Computed values

Formula; Symmetry; Functional; Theoretical energy gap [eV]
Si₃CGe₂; P4̄m2; hybrid DFT (HSE06); 0.00
C₁₀H₈Br₂Cl₂As₂Pt; P1̄; HSE06+D3(BJ); 2.15